Computed values

orthorhombic MgZnO2 [Pmc21, no. 26]
functional: PBE0@PBE
theoretical band gap: 4.47 eV
lab value: Mg0.5Zn0.5O (alloy): band gap 4.5 eV (film)

trigonal Ga3AlAsSb3 [P3m1, no. 156], under biaxial strain of -2% in the (10-10) plane
functional: GGA-PBEsol
theoretical band gap: 0.00 eV